Computed values

rVV10 predicts that ordered PtSe1.4Te0.6 (No. 8) has a mean atomic volume of 23.1 Å³ per atom.